First-principles data

Within r²SCAN+rVV10, the reaction C2H2(g) → C2H2* (addition to dangling bonds; one C atom bonds to each site) at the two atoms of one dimer (bare Si and bare Si) on otherwise Cl-terminated Si(001)-(2×1) (computational cell spanning 2.36 nm^2) is found to have a C-Si distance at the transition state (a bond that the reaction forms, shorter of two) of 2.13 Å and a C-Si distance at the transition state (a bond that the reaction forms, longer of two) of 3.19 Å. An O atom (bonded to 1 Ga and 3 Zn; to 1 Ga and 2 Zn without the defect; 3.16 Å from the defect) at interstitial H (charge -1; as H on metal; nearest metals Zn at 1.6 Å, In at 2.6 Å, Zn at 2.7 Å, Ga at 3.1 Å and Zn at 3.1 Å) in amorphous oxide with a metal composition of In:Ga:Zn = 5:1:6 was studied in r²SCAN (remark: such values missed their lab check; a learned potential made the glass; usually not the lowest form at this charge; includes a lasting rearrangement of the glass), where its quadrupole coupling C_Q of ¹⁷O equals 2.99 MHz and its field-gradient asymmetry η equals 0.53. Within optB86b-vdW on r²SCAN geometries, Zr diffusion via vacancies in RhAl (rhodium aluminide) (space group Pm-3m) (occupying the Rh lattice site, associated with a missing Rh atom) (remark: not checked against measurements; may not be converged with the cell's size) is found to have a solute-vacancy binding energy (positive if they attract) of 0.28 eV. Mo at an interstitial site (Mo<sub>i</sub>) in α-aluminium oxide (charge +1, spin 1/2, about Ci symmetry, nucleus: O with 4 Al at 1.88 to 2.14 Å and 1 Mo at 2.12 Å, 2.12 Å from the atom with the most spin, mean of 2 alike) was studied in HSE, where its principal ¹⁷O hyperfine value (smallest in size) equals 5.06 MHz, its principal ¹⁷O hyperfine value (middle in size) equals 6.01 MHz, its principal ¹⁷O hyperfine value (largest in size) equals -6.19 MHz and its core-polarization part of the isotropic ¹⁷O hyperfine coupling equals 1.76 MHz.